We ran HSEsol on SrCaCdP2 [Cmc21] and found that its calculated bandgap energy is 1.69 eV.
When AcBe$_2$F$_7$ [No. 148] is calculated with r2SCAN+rVV10, the volume is 11.5 Å3/atom.
We ran r2SCAN+rVV10 on AgHg$_4$O$_4$F [No. 15] and found that its volume is 15.6 Å3/atom.
We ran r2SCAN+D4 on Hg$_4$O$_2$BrF [No. 2] and found that its volumetric mass density is 9.71 g/cc and its formation energy ΔE$_{cp}$ relative to the most competing phases is 35 meV atom⁻¹.